Calculated properties

crystal  space group  method  remark  result
LaNi4Zn  Cmmm  hybrid DFT (HSE06)  -  Debye temperature derived from elastic moduli 346.4 K
rhombohedral Au3Bi2CsK2  R-3m  DFT (PBEsol)  -  average volume per atom 32 Å³/atom
tetragonal HfMg3Sc4  P4/mmm  rVV10  doubtful: it includes the strain energy of another functional's geometry  formation enthalpy 0.0 eV/atom
rhombohedral Al7As6Sb  R3m  PET-OMAD-S+D3(BJ) (machine-learned potential)  -  bulk modulus B0 69 GPa